Simulation summary

Compound  Case  Functional  Remark  IR intensity per cell with the field normal to the surface [km/mol]
hydroxylated α-cristobalite SiO2(101) (single silanols, 4.9 OH/nm²)  band of the wag of SiH2 bonded to I and O (mixed with the bend of OH bonded to Si; one mode per cell) at the reacting site before the step O-SiH2I* + H2O → O-SiH2(OH)* + HI (earlier: SiH2I2 binds at O-H and loses I as HI), cell area 1.6 nm²  r2SCAN+rVV10  not checked against measurements  41